Simulation summary

cubic nickel monoaluminide (NiAl) in Pm-3m, #221, under uniaxial tension along [221], all other stress components relaxed by r²SCAN (remark: past the first instability in r2SCAN) -> ε_trans along [1-10] at ε_axial = +10% 0.2 %, ε_trans along [1-10] at ε_axial = +12.5% 0.2 %, ε_trans along [1-10] at ε_axial = +15% 0.1 %, ε_trans along [1-10] at ε_axial = +17.5% 0.0 %, ε_trans along [1-10] at ε_axial = +20% -0.1 %, ε_trans along [1-10] at ε_axial = +22.5% -0.2 %
cubic equiatomic cobalt-iron (CoFe) in Pm-3m, #221, under uniaxial tension along [100], all other stress components relaxed by PBEsol -> ε_trans along [010] at ε_axial = +1% -0.4 %, ε_trans along [010] at ε_axial = +2.5% -0.9 %, ε_trans along [010] at ε_axial = +5% -1.9 %, ε_trans along [010] at ε_axial = +7.5% -2.9 %, ε_trans along [010] at ε_axial = +10% -3.9 %, ε_trans along [010] at ε_axial = +11.2% -4.5 %
trigonal tin(IV) sulfide (SnS2) in P-3m1, #164, 1T, tensile strain along [0001] with all other stresses allowed to relax by r²SCAN+rVV10 -> ε_trans along [2-1-10] at ε_axial = +1% -0.1 %, ε_trans along [2-1-10] at ε_axial = +2.5% -0.1 %, ε_trans along [2-1-10] at ε_axial = +5% -0.2 %, ε_trans along [2-1-10] at ε_axial = +7.5% -0.3 %, ε_trans along [2-1-10] at ε_axial = +8.8% -0.3 %, ε_trans along [2-1-10] at ε_axial = +9.4% -0.3 %
cubic metallic rhodium (Rh) in Fm-3m, #225, under uniaxial compression along [110], all other stress components relaxed by r²SCAN (remark: past the first instability in r2SCAN) -> transverse strain ε_[001] under an applied compressive strain of 12% 6.4 %, transverse strain ε_[001] under an applied compressive strain of 14% 9.0 %, transverse strain ε_[001] under an applied compressive strain of 16% 13.5 %, transverse strain ε_[001] under an applied compressive strain of 17.3% 15.7 %, transverse strain ε_[001] under an applied compressive strain of 18% 17.9 %, transverse strain ε_[001] under an applied compressive strain of 18.5% 19.5 %
cubic cadmium(II) telluride (CdTe) in F-43m, #216, under uniaxial tension along [211], all other stress components relaxed by r²SCAN -> strain perpendicular to both the pulling direction and [01-1] at 1% axial extension -0.2 %, strain perpendicular to both the pulling direction and [01-1] at 2.5% axial extension -0.6 %, strain perpendicular to both the pulling direction and [01-1] at 5% axial extension -1.3 %, strain perpendicular to both the pulling direction and [01-1] at 7.5% axial extension -2.0 %, strain perpendicular to both the pulling direction and [01-1] at 10% axial extension -2.8 %, strain perpendicular to both the pulling direction and [01-1] at 12.5% axial extension -3.5 %
cubic rhodium aluminide (RhAl) in Pm-3m, #221, under uniaxial tension along [100], all other stress components relaxed by r²SCAN (remark: past the first instability in r2SCAN) -> ε_trans along [010] at ε_axial = +42.5% -9.8 %, ε_trans along [010] at ε_axial = +45% -10.1 %, ε_trans along [010] at ε_axial = +47.5% -10.3 %, ε_trans along [010] at ε_axial = +50% -10.6 %, ε_trans along [010] at ε_axial = +52.5% -10.8 %, ε_trans along [010] at ε_axial = +55% -11.0 %
cubic beryllium selenide (BeSe) in F-43m, #216, under uniaxial tension along [110], all other stress components relaxed by r²SCAN -> ε_trans along [001] at ε_axial = +15% -6.3 %, ε_trans along [001] at ε_axial = +17.5% -7.3 %, ε_trans along [001] at ε_axial = +20% -8.4 %, ε_trans along [001] at ε_axial = +22.5% -9.5 %, ε_trans along [001] at ε_axial = +25% -10.4 %, ε_trans along [001] at ε_axial = +27.5% -11.5 %